First-principles data

## sublimation 1/2 Al2(NMe2)4(Me)2(s) → AlC5H15N2(g), molecular crystal, SG P21/c, 4 f.u./primitive cell, hypothetical packing from the Ga analog, disordered structure modeled as ordered
r2SCAN-D4//rev-vdW-DF2 results
remark: the same calculation in rev-vdW-DF2 missed its lab check on differences between like compounds
sublimation enthalpy ΔH_sub at 298 K: 154.4 kJ/mol

## solid Au(C9H18N2)(hmds) (C9H18N2 has SMILES CC(C)N1[C-]=[N+](C(C)C)CC1), molecular crystal, space group C2/c, 2 formula units per primitive cell
rev-vdW-DF2 results
remark: this method missed its lab check on differences between like compounds; this functional's sublimation energies depend on the pseudopotentials
sublimation enthalpy ΔH_sub at 298 K: 144.6 kJ/mol